Simulation summary

Formula  Symmetry  System  Method  Result  expt.
Cu$_{3}$InO$_{6}$  Cmmm  -  r2SCAN meta-GGA  E$_{hull}$ 40 meV per atom; atomization energy per atom 4.00 eV atom⁻¹; crystal density 6.43 g/cm3  -
ErNiGe2  Cmcm  -  r2SCAN meta-GGA  average QTAIM atomic volume of Er 16.0 Å³; average QTAIM atomic volume of Ni 14.2 Å³; average QTAIM atomic volume of Ge 19.3 Å³  -
CsYSnTe$_{3}$  P2$_{1}$/m  -  r2SCAN+rVV10  electron effective mass along [010] 0.15 mₑ; electron m* at 6° relative to the a axis 1.2 mₑ; electron effective mass at 6° from the normal to the ab plane 9.3 mₑ  -
Tb2Ti2O5S2  I4/mmm  -  r2SCAN shifted to the HSE06 gap  RI at 589 nm (polarization ⊥ c) 2.49; RI at 589 nm (along c) 2.55  -
AgMgIrF$_{6}$  P-31c  193Ir Mössbauer spectrum  r2SCAN meta-GGA  chemical isomer shift of Ir relative to iridium metal -3.10 mm/s  -
Zr2Pt2In  P4/mbm  -  r2SCAN meta-GGA  volume-normalized absorption cross section of a small nanosphere in water (400–700 nm) 14 μm²/μm³; volume-normalized absorption cross section of a small nanosphere in water (700–1350 nm) 4.5 μm²/μm³  -
YAuSb  P6$_{3}$/mmc  -  r2SCAN meta-GGA  total DOS at the Fermi energy calculated with SOC 0.04 per eV per atom  -
LaMgCu$_{4}$  F-43m  -  r2SCAN meta-GGA  intraband plasma frequency 4.20 eV; rms Fermi velocity ⟨v_F²⟩^(1/2) 4.84 ×10⁵ m/s; resistivity–mean free path product (ρλ) 14.0 ×10⁻¹⁶ Ω m²  -
RbFeS$_{2}$  Immm  -  r2SCAN+rVV10  average QTAIM atomic volume of Rb 27.9 Å³; average QTAIM atomic volume of Fe 11.4 Å³; average QTAIM atomic volume of S 32.2 Å³  -
LuCoIr$_{2}$B$_{2}$  Cmmm  -  r2SCAN meta-GGA  mean atomic volume 12.2 A^3/atom  -
MgScInSe$_{3}$  Cmcm  -  r2SCAN+rVV10  magnitude of C$_{Q}$(Sc) 15.4 MHz; highest Sc NQR frequency 3.31 MHz; indium electric field gradient (V$_{zz}$) -2.99 ×10²¹ V/m²; In-site field-gradient asymmetry parameter 0.07; magnitude of C$_{Q}$(In) 55.8 MHz; highest In NQR frequency 9.30 MHz  -
SiC (silicon carbide)  P6$_{3}$mc  -  r2SCAN meta-GGA  bandgap pressure coefficient α$_{P}$ 0.4 meV/GPa; computed bandgap volume deformation potential α$_{V}$ -0.10 eV; computed derivative of the smallest direct gap with respect to ln V -0.34 eV; bulk modulus B 228 GPa  SiC (3C, F-43m): pressure slope of the gap -3.4 meV/GPa (from re-analysis of measured pressure data); SiC (phase not stated): bulk modulus 227 GPa